1. tetragonal Ta-Pt compound TaPt (P4/mmm): r2SCAN computed band-gap energy (incl. SOC) 0.00 eV; vs observed: TaPt (phase not stated): band gap = 0 eV (a metal, no gap)
2. Hf3Zr2Rh2 (C2/m): r2SCAN computed band-gap energy (incl. SOC) 0.00 eV
3. rhombohedral Y3Hf3TaN8 (yttrium hafnium tantalum nitride) (R-3m): r2SCAN computed band-gap energy (incl. SOC) 0.00 eV
4. tetragonal Am1 O1 Sb1 Zn1 (P4/nmm): r2SCAN computed band-gap energy (incl. SOC) 0.00 eV